Q: What does DFT (r2SCAN) give for the Σ3 (111)[1-10] symmetric tilt grain boundary in fluorite CoSi2 (pulled along its normal at 0 K with the lateral lattice held, 30-site bicrystal 3.8 Å across at its narrowest with boundaries 15 Å apart, 450 eV cutoff, strain counted from the clean bicrystal's length) (remark: a lower structure of the boundary may exist; the cell has a further fault beside this boundary)?
A: The distance between the Co-Si neighbours that the load stretches most (at 0% strain) is 2.40 Å and the radius of the largest cavity at a strain of 0%, from its centre to the nearest nucleus is 2.2 Å.